## rhodium trifluoride (R-3c, No. 167), erbium at the rhodium position, in the growth regime where the defect forms most readily
r2SCAN with HSE06 band edges results
defect formation energy at mid-gap: 0.98 eV

## La3Cu3Bi4 (I-43d), Cu vacancy, in the growth that favours it most
r2SCAN+rVV10 with HSE06 band edges results
defect formation energy at mid-gap: 0.06 eV

## copper mercury tin telluride (Cu2HgSnTe4) (I-42m, No. 121), tellurium vacancy defect, in the growth regime where the defect forms most readily
r2SCAN+rVV10 with HSE06 band edges results
remark: further charges may be stable
defect formation energy at mid-gap: 1.33 eV

## Mg3(BO3)2 (Pnnm), N on O's site, site 4g at 0.25 0.68 0, in the growth that favours it most
r2SCAN with HSE06 band edges results
defect formation energy at mid-gap: 2.02 eV

## cesium yttrium cadmium selenide (CsYCdSe3) (Cmcm, No. 63), nitrogen at the selenium position, 4c site (0, 0.94, 0.25), most favorable growth conditions for this defect
r2SCAN+rVV10 with HSE06 band edges results
remark: further charges may be stable
defect formation energy at mid-gap: 1.87 eV

## huntite (CaMg3(CO3)4), chlorine at the oxygen position, Wyck. 9e, frac. coords 0.86 0 0.5, defect's lowest-energy growth limit
r2SCAN with HSE06 band edges results
defect formation energy at mid-gap: 3.53 eV

## barium strontium fluoride (BaSr2F6) (I4/mmm, No. 139), hydrogen interstitial, in the growth regime where the defect forms most readily
r2SCAN with HSE06 band edges results
defect formation energy at mid-gap: 1.36 eV

## BaY4Si5O17 (P2_1/m, No. 11), terbium at the yttrium position, Wyckoff position 4f (0.3, 0.04, 0.62), growth conditions most favorable for the defect
r2SCAN with HSE06 band edges results
defect formation energy at mid-gap: 0.05 eV

## Mg2TeSe (Cm, No. 8), selenium-on-tellurium antisite, Wyckoff position 2a at (0.67, 0, 0.53), chemical potentials most favourable to the defect
r2SCAN+rVV10 with HSE06 band edges results
defect formation energy at mid-gap: 0.15 eV

## RhSF (P3m1, No. 156), bromine at the sulfur position, in the growth regime where the defect forms most readily
r2SCAN+rVV10 with HSE06 band edges results
defect formation energy at mid-gap: 1.37 eV

## columbite-type MgV2O6 (Pbcn), Mg vacancy, in the growth that favours it most
r2SCAN with HSE06 band edges results
defect formation energy at mid-gap: 2.13 eV

## Cu2CdGeSe2S2 (Fmm2, No. 42), antimony at the germanium position, in the growth regime where the defect forms most readily
r2SCAN with HSE06 band edges results
defect formation energy at mid-gap: 1.19 eV